DFT results

With r2SCAN meta-GGA, we obtain for an O atom (bonded to 3 In and 1 Zn; 3.42 Å from the defect) at an O vacancy (charge 0; the missing O was bonded to 1 In and 2 Zn; nearest metals Zn at 1.6 Å, In at 1.6 Å, Zn at 1.9 Å, Ga at 3.4 Å and Ga at 3.6 Å) in amorphous InGaZnO_x (In/Ga/Zn molar ratio 1/2/1) (remark: such values missed their lab check; a learned potential made the glass) a quadrupole coupling C_Q of ¹⁷O of -1.09 MHz and a field-gradient asymmetry η of 0.33. With r2SCAN meta-GGA, we obtain for an O atom (bonded to 2 Ga and 1 Zn; 3.42 Å from the defect) at an O vacancy (charge 0; the missing O was bonded to 2 Ga and 1 Zn; nearest metals Ga at 1.5 Å, Ga at 1.7 Å, Zn at 2.5 Å, Ga at 3.5 Å and Ga at 3.8 Å) in a-GaZnO (Ga:Zn = 1:1) (remark: such values missed their lab check; a learned potential made the glass) a quadrupole coupling C_Q of ¹⁷O of 4.67 MHz and a field-gradient asymmetry η of 0.69. Calculations on an O atom (bonded to 1 In and 2 Ga; 2.20 Å from the defect) at interstitial H (charge +1; as a hydroxyl; nearest metals In at 2.6 Å, In at 2.6 Å, In at 2.8 Å, Ga at 2.8 Å and Ga at 3.0 Å) in amorphous In-Ga oxide (In:Ga = 2:1) with LAK on r²SCAN geometries (remark: such values missed their lab check; a learned potential made the glass) yield a quadrupole coupling C_Q of ¹⁷O of 4.84 MHz. With LAK on r²SCAN geometries, we obtain for an O atom (bonded to 3 Ga; 3.57 Å from the defect) at interstitial H (charge -1; as a hydroxyl; nearest metals Ga at 2.5 Å, Zn at 2.5 Å, Ga at 2.6 Å, Ga at 2.7 Å and Ga at 2.9 Å) in a-GaZnO (Ga:Zn = 5:1) (remark: such values missed their lab check; a learned potential made the glass; metals trap two of the electrons) a quadrupole coupling C_Q of ¹⁷O of 5.66 MHz. Calculations on an O atom (bonded to 1 In, 1 Ga and 2 Zn; 2.49 Å from the defect) at an O vacancy holding one H (charge +1; as H on metal; the missing O was bonded to 3 In; nearest metals In at 2.0 Å, In at 2.1 Å, In at 2.3 Å, Zn at 2.8 Å and Ga at 3.3 Å) in amorphous InGaZnO_x (In/Ga/Zn molar ratio 3/1/1) with LAK on r²SCAN geometries (remark: such values missed their lab check; a learned potential made the glass; includes a lasting rearrangement of the glass) yield a quadrupole coupling C_Q of ¹⁷O of 2.49 MHz. Calculations on an O atom (bonded to 2 In and 2 Ga at 1.98 to 2.24 Å) in a-InGaO (In:Ga = 3:1) (defect-free, quenched sample 7) with HSE06 on r²SCAN geometries (remark: such values missed their lab check; a learned potential made the glass) yield a quadrupole coupling C_Q of ¹⁷O of -2.65 MHz. With HSE06 on r²SCAN geometries, we obtain for an O atom (bonded to 1 Ga and 2 Zn at 1.83 to 1.97 Å) (the higher in coupling of 2 such) in amorphous In-Ga-Zn oxide (In:Ga:Zn = 1:3:6) (defect-free, quenched sample 8) (remark: such values missed their lab check; a learned potential made the glass) a quadrupole coupling C_Q of ¹⁷O of 4.44 MHz. Calculations on an O atom (bonded to 2 In and 2 Zn; 3.85 Å from the defect) at an O vacancy holding one H (charge +1; as H on metal; the missing O was bonded to 1 In and 3 Zn; nearest metals In at 1.8 Å, Zn at 2.1 Å, Zn at 2.3 Å, Zn at 3.1 Å and Zn at 3.3 Å) in amorphous In-Zn oxide (In:Zn = 1:1) with LAK on r²SCAN geometries (remark: such values missed their lab check; a learned potential made the glass; includes a lasting rearrangement of the glass) yield a quadrupole coupling C_Q of ¹⁷O of -1.73 MHz. With HSE06 on r²SCAN geometries, we obtain for an O atom (bonded to 3 In and 1 Zn; 3.07 Å from the defect) at an O vacancy holding two H (charge 0; as two H on metals; the missing O was bonded to 3 In; nearest metals In at 1.9 Å, In at 2.1 Å, In at 2.3 Å, In at 3.1 Å and Ga at 3.4 Å) in amorphous InGaZnO_x (In/Ga/Zn molar ratio 2/1/1) (remark: such values missed their lab check; a learned potential made the glass) a quadrupole coupling C_Q of ¹⁷O of -1.83 MHz. With HSE06 on r²SCAN geometries, we obtain for an O atom (bonded to 1 In and 3 Zn; 3.19 Å from the defect) at an O vacancy (charge 0; the missing O was bonded to 2 In and 2 Zn; nearest metals Zn at 1.7 Å, In at 1.9 Å, In at 2.3 Å, Zn at 2.3 Å and Zn at 2.9 Å) in amorphous In-Zn oxide (In:Zn = 1:5) (remark: such values missed their lab check; a learned potential made the glass; it may ionize in a larger cell) a quadrupole coupling C_Q of ¹⁷O of -2.31 MHz. Calculations on an O atom (bonded to 1 Ga and 2 Zn; 3.52 Å from the defect) at an O vacancy (charge 0; the missing O was bonded to 1 In, 1 Ga and 2 Zn; nearest metals Ga at 1.6 Å, In at 1.6 Å, Zn at 2.7 Å, Zn at 2.9 Å and Ga at 3.1 Å) in amorphous InGaZnO_x (In/Ga/Zn molar ratio 1/1/2) with r2SCAN meta-GGA (remark: such values missed their lab check; a learned potential made the glass) yield a quadrupole coupling C_Q of ¹⁷O of 4.26 MHz and a field-gradient asymmetry η of 0.64. With r2SCAN meta-GGA, we obtain for an O atom (bonded to 1 Ga and 2 Zn; 3.57 Å from the defect) at an O vacancy holding one H (charge -1; as H on metal; the missing O was bonded to 2 In and 1 Ga; nearest metals In at 1.6 Å, Ga at 2.4 Å, In at 2.4 Å, Ga at 2.8 Å and Zn at 3.1 Å) in amorphous In-Ga-Zn oxide (In:Ga:Zn = 2:3:1) (remark: such values missed their lab check; a learned potential made the glass; metals trap two of the electrons, and in HSE06 such forms are almost never as stable as charge +1) a quadrupole coupling C_Q of ¹⁷O of 4.67 MHz and a field-gradient asymmetry η of 0.57.